DFT results

Crystal, Space group, System, Theory, Remark, Result
AlAs2In2P, "P-3m1, no. 164", "neutral As monovacancy, 24 atoms per supercell, pure elements as reference", SevenNet-l3i5 (machine-learned potential), -, formation energy 0.51 eV
MgLu2TiO6, R-3, -, HSE06, -, volume 11.4 Å³/atom
CoNi2Ru3, "Cm, no. 8", -, PBEsol, -, volume 11.9 Å³/atom
K2O4RbRe, "I-4, no. 82", -, PBEsol, -, bulk modulus 32 GPa
K2HTiF7, P21/m, "Bi substituting for Ti, 1 in 4", RS-DDH, -, theoretical gap between filled and empty levels 4.260 eV; net spin moment of the cell 1 μB; largest spin moment on one atom 0.205 μB
ZrNb3CN3, P3m1, "(11-20) surface, 6.1 Å film", PBEsol, -, surface energy 2.95 J/m2
InAlO3, Pnma, "(100) surface, 7.9 Å film", r²SCAN, -, surface energy 1.64 J/m2
(10-10)-oriented Co2CuNi2 surface, "P-3m1, no. 164", film thickness 8.5 Å, r²SCAN, -, net magnetic moment 1.02 μB/atom
(100)-oriented In5Sr surface, "Cmmm, no. 65", film thickness 7.0 Å, PBEsol, -, surface energy 0.56 J/m2
(11-20)-oriented KLuO2 surface, "P63/mmc, no. 194", film thickness 6.7 Å, r²SCAN, -, electron affinity 0.90 eV
MgCoF5, C2/c, "Sb substituting for Mg, 1 in 8", r²SCAN+rVV10, not the ground state, net spin moment of the cell 31 μB; largest spin moment on one atom 3.161 μB
Ge3Sc4, "I-43d, no. 220", "Sn dopant on a Ge site, dopant: Sn, 8.33%", r²SCAN, -, lattice constant a 8.300 Å; mean distance from the doped site to its 8 nearest neighbours 2.950 Å; change in volume per atom 1.602 %